First-principles data

Compound & Space group & System & Functional & Zero phonon line (hole capture at charge -1) [eV] & Relaxation energy (hole capture at charge -1) [eV] & Mean phonon energy (hole capture at charge -1) [meV] & Lower bound on the Huang Rhys factor (hole capture at charge -1) & Classical barrier to nonradiative capture (hole capture at charge -1) [eV] & Emission peak if radiative (hole capture at charge -1) [eV] \\
\hline
Mg3TeO6 & R3 & N on O's site, site 9b at 0.04 0.7 0.77 & r2SCAN with HSE06 band edges & 3.04 & 1.14 & 63 & 18.0 & 0.79 & 1.90 \\